Compound & Space group & System & Theory & Remark & Result \\
\hline
Mo7Ag & P4/mmm & - & MACE-MPA-0 (machine-learned potential) & - & formation energy 0.25 eV per atom \\
BaSc2Zn2 & Cmmm & - & LDA & - & calculated band gap 0.00 eV \\
ZrRuS & F-43m & - & r²SCAN & - & formation energy -0.77 eV per atom \\
VPd2Ag & P4/mmm & - & LAK & - & calculated band gap 0.00 eV \\
CaNiPd & Imma & - & r2SCAN+rVV10 & doubtful: it includes the strain energy of another functional's geometry & formation energy -0.42 eV per atom \\
CsRbTe & P4/nmm & - & r²SCAN & - & static dielectric constant 5.7 \\
MgCd2Zn2O5 & R3m & biaxial ε∥ = -1%, (10-10) plane & r2SCAN+rVV10 & - & volume 13.2 Å³ per atom \\
CdZn3Se2Te2 & Pm & - & HSE06 & - & formation energy -0.71 eV per atom \\